o-hafnia (#29), hydrogen in an interstitial position, at the global minimum of its migration energy profile by r²SCAN (remark: not checked against measurements) → lowest principal value of the elastic dipole (positive if it expands the crystal) (charge -1, Fermi level at the valence band top) -0.7 eV, middle principal value of the elastic dipole (positive if it expands the crystal) (charge -1, Fermi level at the valence band top) 6.7 eV, highest principal value of the elastic dipole (positive if it expands the crystal) (charge -1, Fermi level at the valence band top) 9.2 eV
wurtzite AlN (P63mc), Ge on Al's site next to interstitial N, in its lowest form at each charge by DD-r²SCAN (remark: not checked against measurements) → lowest principal value of the elastic dipole (positive if it expands the crystal) (charge 0) 9.4 eV, middle principal value of the elastic dipole (positive if it expands the crystal) (charge 0) 10.3 eV, highest principal value of the elastic dipole (positive if it expands the crystal) (charge 0) 23.8 eV
4H-SiC (P63mc), F on C's site next to N on C's site, in its lowest form at each charge by r²SCAN (remark: not checked against measurements) → lowest principal value of the elastic dipole (positive if it expands the crystal) (charge -1, Fermi level at the valence band top) -0.5 eV, middle principal value of the elastic dipole (positive if it expands the crystal) (charge -1, Fermi level at the valence band top) 4.6 eV, highest principal value of the elastic dipole (positive if it expands the crystal) (charge -1, Fermi level at the valence band top) 22.3 eV
c-silicon, fluorine in an interstitial position complexed with a nitrogen substitutional, most stable configuration of each charge state by r²SCAN → lowest principal value of the elastic dipole (positive if it expands the crystal) (charge 0) -16.4 eV, middle principal value of the elastic dipole (positive if it expands the crystal) (charge 0) -15.0 eV, highest principal value of the elastic dipole (positive if it expands the crystal) (charge 0) 14.5 eV
theta-aluminum oxide, hafnium replacing aluminum, most stable configuration of each charge state by HSE (remark: not checked against measurements) → lowest principal value of the elastic dipole (positive if it expands the crystal) (charge +1, Fermi level at the valence band top) 11.8 eV, middle principal value of the elastic dipole (positive if it expands the crystal) (charge +1, Fermi level at the valence band top) 14.5 eV, highest principal value of the elastic dipole (positive if it expands the crystal) (charge +1, Fermi level at the valence band top) 16.2 eV
wurtzite GaN (P63mc), interstitial Rh, in its lowest form at each charge by DD-r²SCAN (remark: not checked against measurements) → lowest principal value of the elastic dipole (positive if it expands the crystal) (charge 0) 23.5 eV, middle principal value of the elastic dipole (positive if it expands the crystal) (charge 0) 25.2 eV, highest principal value of the elastic dipole (positive if it expands the crystal) (charge 0) 28.6 eV
ordered Hf₀.₅Zr₀.₅O₂ (#7), potassium in an interstitial position, ordered phase of the alloy, lowest-energy point on the hopping path by r²SCAN (remark: a rival form or path lies close; not checked against measurements) → lowest principal value of the elastic dipole (positive if it expands the crystal) (charge +1, Fermi level at the valence band top) 15.3 eV, middle principal value of the elastic dipole (positive if it expands the crystal) (charge +1, Fermi level at the valence band top) 26.3 eV, highest principal value of the elastic dipole (positive if it expands the crystal) (charge +1, Fermi level at the valence band top) 34.0 eV
monoclinic zirconium dioxide (#14), aluminum replacing zirconium, most stable configuration of each charge state by r²SCAN (remark: not checked against measurements) → lowest principal value of the elastic dipole (positive if it expands the crystal) (charge -1, Fermi level at the valence band top) -15.0 eV, middle principal value of the elastic dipole (positive if it expands the crystal) (charge -1, Fermi level at the valence band top) -4.4 eV, highest principal value of the elastic dipole (positive if it expands the crystal) (charge -1, Fermi level at the valence band top) -0.8 eV
β-gallium(III) oxide, silver replacing gallium, most stable configuration of each charge state by r²SCAN (remark: the supercell may bias an open shell's anisotropy; not checked against measurements) → lowest principal value of the elastic dipole (positive if it expands the crystal) (charge 0) 6.8 eV, middle principal value of the elastic dipole (positive if it expands the crystal) (charge 0) 8.5 eV, highest principal value of the elastic dipole (positive if it expands the crystal) (charge 0) 9.7 eV
β-silicon nitride (#176), carbon in an interstitial position, most stable configuration of each charge state by DD-r²SCAN (remark: the supercell may bias an open shell's anisotropy; not checked against measurements) → lowest principal value of the elastic dipole (positive if it expands the crystal) (charge -1, Fermi level at the valence band top) 1.7 eV, middle principal value of the elastic dipole (positive if it expands the crystal) (charge -1, Fermi level at the valence band top) 7.8 eV, highest principal value of the elastic dipole (positive if it expands the crystal) (charge -1, Fermi level at the valence band top) 14.6 eV
InGaZnO4 (P2/m), W on In's site next to Zn on Ga's site, with its cations ordered, in its lowest form at each charge by r²SCAN (remark: the supercell may bias an open shell's anisotropy; not checked against measurements) → lowest principal value of the elastic dipole (positive if it expands the crystal) (charge +1, Fermi level at the valence band top) -0.9 eV, middle principal value of the elastic dipole (positive if it expands the crystal) (charge +1, Fermi level at the valence band top) 2.5 eV, highest principal value of the elastic dipole (positive if it expands the crystal) (charge +1, Fermi level at the valence band top) 6.8 eV
alpha-quartz silicon dioxide (#154), oxygen-site vacancy complexed with magnesium replacing silicon, most stable configuration of each charge state by HSE (remark: the supercell may bias an open shell's anisotropy; not checked against measurements) → lowest principal value of the elastic dipole (positive if it expands the crystal) (charge -1, Fermi level at the valence band top) 0.0 eV, middle principal value of the elastic dipole (positive if it expands the crystal) (charge -1, Fermi level at the valence band top) 2.9 eV, highest principal value of the elastic dipole (positive if it expands the crystal) (charge -1, Fermi level at the valence band top) 8.2 eV